DFT results

Compound; Space group; System; Method; Remark; Ea(Df.u., ∥ c, 300 °C) for net transport of whole formula units, non-tracer [eV]; log10[Df.u. (cm² s⁻¹)] for net mass transport, not tracer diffusion, at 100 °C, ∥ c; log10[Df.u. (cm² s⁻¹)] for net mass transport, not tracer diffusion, at 300 °C, ∥ c; log10[Df.u. (cm² s⁻¹)] for net mass transport, not tracer diffusion, at 400 °C, ∥ c
rhombohedral CaSi2; #166; off-stoichiometric, +0.2 at.% Si; PBEsol + transition-state theory with r²SCAN vibrations; "the same calculation in r2SCAN missed its lab check on diffusion in compounds; a lower path may exist"; 5.80; -72.6; -46.1; -38.5